DFT results

[DFT (r2SCAN)] Mn2Co4GeSi (space group P4/mmm): computed band gap = 0.0 eV
[r2SCAN+U] CaFeO(AsO4) (space group P212121): volume = 13 Å³/atom
[r2SCAN+U] Co2IrO4 (space group C2/m): volume = 11 Å³/atom
[r2SCAN+rVV10] Mo2 Se5 Sn1 (space group P2₁/m): mass per unit volume = 5.97 g/cc, E_compound − E_competing phases = 177 meV atom⁻¹, atomisation energy per atom = 4.13 eV atom⁻¹, total DOS at the Fermi energy = 0.23 per eV per atom
[r2SCAN+D4] Br2 C2 Ge1 (space group P3̄m1): volume = 23 Å³/atom
[DFT (r2SCAN)] B3 Cr2 La2 (space group P3̄m1): largest atomic magnetic moment = 2.68 μ_B, magnetisation μ0M = 0.00 T, absolute DOS spin polarization at EF = 0.00 %, lowest energy among non-FM spin configurations, referenced to FM = -11 meV per magnetic atom
[DFT (r2SCAN)] Be6P3N (space group Ia-3): bulk modulus B = 111 GPa
[DFT (r2SCAN)] F7 Pd1 Sc1 Zn1 (space group P1̄): mass per unit volume = 4.80 g/cc, E_compound − E_competing phases = 58 meV atom⁻¹, atomisation energy per atom = 4.42 eV atom⁻¹